Formula & Space group & Theory & Volume per atom [Å³ per atom] \\
\hline
Pt5Ti & Cmmm & DFT-r2SCAN & 15.1 \\
GaAl3In2As4Sb2 & Cm & PBE0+SOC & 26.7 \\
AgCu2B & R3m & DFT-r2SCAN & 12.0 \\
Ga2Cs2Br5Cl & P1 & DFT-PBEsol & 37.7 \\
Ga3AsBi2 & P3m1 & PET-OMat-S (machine-learned potential) & 30.4 \\
CuScMg2 & P4mm & DFT (LDA) & 18.4 \\
Pb4Ge2SeTe5 & P3m1 & DFT-r2SCAN & 31.7 \\
BiIn2Ca & C2/m & SOGGA & 26.6 \\